Computed values

Task: estimate the r2SCAN+D3(BJ)-ATM result for Cl_Se (site 1 of 3) in BBaSe4Y (P21/m, No. 11) (1 in every 16 substituted).
Answer: cell spin magnetic moment 1 μB and largest local spin magnetic moment μ_spin 0.265 μB

Q: What does PBEsol give for Hf_Ta (4-fold site) in B2PTa5 (Fmmm, No. 69) (1 in every 20 substituted)?
A: The ΔE_sub is 0.57 eV.

Q: What does SevenNet-l3i5 (machine-learned potential) give for V_Pd^0 (site 3 of 4) in Ag2Pd9Sn (P4/mmm, No. 123) (24-atom cell, μ_i = μ_i(pure element))?
A: The formation energy E_f is 1.18 eV.

Task: estimate the PBEsol result for GeN8Sn3Zn4 (P1, No. 1).
Answer: orientationally averaged effective hole mass (harmonic average) 0.215 m_e and energy of mixing ΔE_mix (reference states: ZnGeN2 and ZnSnN2, both in space group Pna21) 9.104 meV atom⁻¹

Q: What does PBEsol give for a neutral Cd-on-Ni antisite in Rb2CdNiF6 (Fm-3m) (40-atom cell) (remark: not the ground state)?
A: The theoretical largest spacing between adjacent energy levels near the Fermi level is 1.097 eV and the theoretical occupied-unoccupied gap is 1.097 eV.

Task: estimate the HISS result for a (010) slab of S2Si (thickness ≈ 12 Å).
Answer: electron affinity (EA) 3.72 eV

Q: What does BLYP give for V_Sr^0 in NaO6Sr3Ta (R-3c, No. 167) (cell size N_atoms = 44)?
A: The cell spin magnetic moment is 2 μB and the largest local spin magnetic moment μ_spin is 0.347 μB.

Q: What does r2SCAN give for the (010) surface of La3Co2Ga3 (C2/m) (8.7 Å film)?
A: The average nearest-neighbour interatomic distance is 2.506 Å, the geometric slab thickness excluding atomic radii is 7.438 Å and the minimum atomic pair distance r_min is 2.155 Å.

Task: estimate the TM result for the (100) B2Ir surface (Pmmn, No. 59) (d_slab = 4.7 Å).
Answer: density of electronic states g(E) within roughly 0.2 eV on either side of the Fermi level 0.374 states/eV per atom

Q: What does r2SCAN give for P_N (next to 2 Ga and 2 In) in AlGa2In3N6 (P2, No. 3) (1 in every 12 substituted)?
A: The ΔE_sub is 1.50 eV.

Task: estimate the HISS result for Nb_Hf (4-fold site) in HfS3TeZr (P2/m, No. 10) (1 in every 4 substituted) (remark: doubtful).
Answer: cell spin magnetic moment 1 μB and largest local spin magnetic moment μ_spin 0.718 μB

Task: estimate the r2SCAN result for FeMnNi4Pd2 (Pm, No. 6).
Answer: density of electronic states g(E) within roughly 0.4 eV on either side of the Fermi level 0.518 states/eV per atom, spin polarization around the Fermi energy -46.99 % and largest local spin magnetic moment μ_spin 3.911 μB